DFT results

Crystal & Symmetry & System & Method & Lowest optical phonon at the zone centre (negative if imaginary) [cm⁻¹] \\
\hline
ZrSn2S2Se4 & P3m1 & -2.4% uniaxial strain along [0001] & r2SCAN+D3(BJ) & 23.48 \\